Calculated properties

YScN2 (space group Pmmn), -0.75% biaxial strain in the (001) plane by DFT (PBEsol) -> cell volume per atom 12.6 Å3/atom
Nb<sub>3</sub>V<sub>2</sub>Cr (space group #65), (001) biaxial strain, ε = +2.4% by r2SCAN meta-GGA -> minimum optical phonon frequency ω<sub>min</sub> at the Γ point (imaginary modes negative) 116.6 cm⁻¹
RhZr (space group Pm-3m) by HSE06 hybrid DFT -> computed electronic band gap 0.00 eV; vs measured: RhZr (phase not stated): band gap 0 eV (a metal, no gap)
alpha-CuGaO<sub>2</sub>, at p = 5 GPa by DFT (PBEsol) -> minimum optical phonon frequency ω<sub>min</sub> at the Γ point (imaginary modes negative) 129.3 cm⁻¹, mean high-frequency relative permittivity 6.100, static refractive index n(0) averaged over directions 2.470, birefringence n<sub>∥</sub> − n<sub>⊥</sub> relative to the optic axis -0.325
Cd<sub>4</sub>SSe<sub>2</sub>Te (space group #99) by DFT-LDA -> cell volume per atom 22.7 Å3/atom
K<sub>4</sub>GaI<sub>5</sub> (space group #79) by r²SCAN0 -> computed electronic band gap 4.61 eV
PdAu<sub>2</sub>Zn<sub>2</sub> (space group #166), at p = 6 GPa by vdW-DF-cx -> computed electronic band gap 0.00 eV
ordered FrCl<sub>0.25</sub>Br<sub>0.75</sub> (space group #221) by PET-MAD-S 1.6 (machine-learned potential) -> minimum optical phonon frequency ω<sub>min</sub> at the Γ point (imaginary modes negative) -26.06 cm⁻¹
NbRuCo<sub>2</sub> (space group #123) by SCAN+rVV10 -> electronic density of states near the Fermi level (within about 0.2 eV) 0.857 states/eV per atom, average electron speed at the Fermi level 3.621 10⁵ m/s
FePtF<sub>6</sub> (space group #148) by DFT (PBEsol) -> shear sound speed (polycrystalline) 1.990 km s⁻¹, Debye temperature Θ<sub>D</sub> from the average sound velocity 277.9 K
Heusler LiRh<sub>2</sub>Si by SCAN -> cell volume per atom 11.6 Å3/atom
ordered Hg<sub>0.4</sub>Cd<sub>0.6</sub> (space group #12) by r2SCAN meta-GGA (remark: doubtful: it relaxed to a cell whose proportions differ from the given one's by over 8%) -> electronic density of states near the Fermi level (within about 0.2 eV) 0.304 states/eV per atom
Ti<sub>2</sub>TaC<sub>3</sub> (space group #164) by WC -> electronic density of states near the Fermi level (within about 0.2 eV) 0.258 states/eV per atom
MgZnSi2P4 (space group I-4) by r2SCAN meta-GGA -> E<sub>form</sub> -0.45 eV/atom
Rh<sub>2</sub>CuAl<sub>5</sub> (space group #6) by r2SCAN meta-GGA -> mean distance between the rhodium site and the 12 closest atoms 2.716 Å
Cs<sub>2</sub>TeCl<sub>2</sub>Br<sub>4</sub> (space group #139), at the lattice parameters of Rb<sub>2</sub>TeCl<sub>2</sub>Br<sub>4</sub> by HSE06 hybrid DFT (remark: without LO-TO splitting) -> highest Γ-point phonon frequency 264 cm⁻¹
Ti<sub>2</sub>Rh (space group #139), (001) biaxial strain, ε = -3.6% by SG4 (remark: without LO-TO splitting) -> highest Γ-point phonon frequency 353 cm⁻¹
Ru3Ni (space group P-6m2) by PET-OMat-S (machine-learned potential) -> isotropic shear modulus μ (Hill approximation) 137.2 GPa, Hill Young's modulus E<sub>H</sub> 350.7 GPa, elastic modulus C<sub>11</sub> 468.4 GPa, elastic modulus C<sub>12</sub> 162.7 GPa, elastic modulus C<sub>13</sub> 154.9 GPa, elastic modulus C<sub>33</sub> 484.6 GPa
BaSr<sub>2</sub>CaTe<sub>4</sub> (space group #10) by PET-MAD-S 1.6+D3(BJ) (machine-learned potential) -> B<sub>0</sub> 37 GPa
Hg3Se2Te (space group P3m1), on the lattice of Cd3Se2Te by LC-ωPBE -> computed electronic band gap 3.80 eV
K2CdZnP2 (space group P-6m2) by TASK -> m<sub>e</sub>* 0.15 m_e
RuCuBi<sub>2</sub>O<sub>6</sub> (space group #146), at p = 2 GPa by DFT (PBEsol) (remark: not the ground state) -> minimum optical phonon frequency ω<sub>min</sub> at the Γ point (imaginary modes negative) 89.56 cm⁻¹
YGaN2 (space group R3m), on the lattice of ScGaN2 by PET-OMat-S (machine-learned potential) (remark: without LO-TO splitting) -> highest Γ-point phonon frequency 762 cm⁻¹
Ca<sub>5</sub>As<sub>8</sub> (space group #12) by optPBE-vdW (remark: doubtful) -> m<sub>e</sub>* 0.39 m_e
Sr<sub>2</sub>Fe<sub>2</sub>OS<sub>2</sub>Cl<sub>2</sub> (space group #139), [001] axis strained by +2%, remaining dimensions unchanged by r2SCAN meta-GGA (remark: without LO-TO splitting) -> highest Γ-point phonon frequency 352 cm⁻¹
W<sub>3</sub>Ti (space group #40), at the lattice parameters of W<sub>3</sub>Mo by HSE06 hybrid DFT (remark: doubtful) -> electronic density of states near the Fermi level (within about 0.2 eV) 0.700 states/eV per atom
InGa<sub>2</sub>As<sub>3</sub> (space group #186), at the lattice parameters of InGa<sub>2</sub>P<sub>3</sub> by r2SCAN meta-GGA -> computed electronic band gap 0.88 eV
CdZn3SSe3 (space group P3m1) by r2SCAN meta-GGA (remark: without LO-TO splitting) -> highest Γ-point phonon frequency 315 cm⁻¹
Sn<sub>4</sub>SSe<sub>2</sub>Te (space group #65) by PET-OMat-S (machine-learned potential) (remark: without LO-TO splitting) -> highest Γ-point phonon frequency 149 cm⁻¹
AgBSe<sub>2</sub> (space group #122) by r²SCAN+rVV10 -> E<sub>form</sub> -0.13 eV/atom
Ba<sub>3</sub>Ga<sub>2</sub>O<sub>6</sub> (space group #139) by MS1 -> cell volume per atom 15.6 Å3/atom
SrNiCuZn (space group #160) by r2SCAN meta-GGA -> electronic density of states near the Fermi level (within about 0.2 eV) 0.449 states/eV per atom, average electron speed at the Fermi level 5.247 10⁵ m/s, orientationally averaged unscreened plasma frequency 4.816 eV, intraband plasma frequency ω<sub>p</sub> (E ∥ ab) 5.640 eV, mean ρ<sub>0</sub> × λ over crystal directions 14.07 10⁻¹⁶ Ω m², basal-plane ρλ 10.59 10⁻¹⁶ Ω m²